Computed values

## LaPtSn2 (P2_1/m, No. 11)
SevenNet-0 (machine-learned potential) results
formation energy: -0.89 eV per atom

## SrCu2Ga2 (P4/nmm)
MACE-MPA-0 (machine-learned potential) results
formation energy: -0.30 eV per atom

## Y2Ru3RhB4C2 (C222, No. 21)
DFT (PBEsol) results
formation energy: -0.38 eV per atom

## Ca2LaScCu2Se6 (Pm, No. 6)
HSE06 hybrid DFT results
formation energy: -1.67 eV per atom

## Ba3Sc2Bi4 (C2/m)
PET-MAD-S 1.6+D3(BJ) (machine-learned potential) results
formation energy: -1.02 eV per atom

## Sr2MnNbO6 (Fm-3m, No. 225)
DFT (PBEsol) results
remark: doubtful
formation energy: -2.78 eV per atom

## Ni2AuAgSn4 (P2/m, No. 10)
PET-OMat-S (machine-learned potential) results
formation energy: -0.17 eV per atom

## Ag2C2N2TeSe (P3m1, No. 156)
DFT (PBEsol) results
formation energy: 0.41 eV per atom

## GeMnSe4 (C2/m)
r2SCAN+rVV10 results
formation energy: -0.44 eV per atom

## PbCd3Se3Te (Pmm2, No. 25)
PET-OMAD-S (machine-learned potential) results
formation energy: -0.43 eV per atom

## germanium carbide (GeC) (R3m, No. 160)
DFT-LDA results
remark: doubtful: it includes the strain energy of another functional's geometry
formation energy: 0.45 eV per atom

## YAuSnS3 (Cmcm, No. 63)
DFT (PBEsol) results
formation energy: -1.04 eV per atom